- a-InGaZnO4 (cooling rate 270 K/ps), O atom (bonded to 2 In and 1 Ga; 2.47 Å from the defect) at an O vacancy (charge +2; the missing O was bonded to 3 In and 1 Ga; nearest metals In at 2.0 Å, In at 2.2 Å, Ga at 2.8 Å, In at 2.8 Å and In at 3.5 Å): HSE06 on r2SCAN geometries (remark: such values missed their lab check; a learned potential made the glass; the structure isn't a minimum in HSE06; includes a lasting rearrangement of the glass) NQCC C_Q for ¹⁷O 5.79 MHz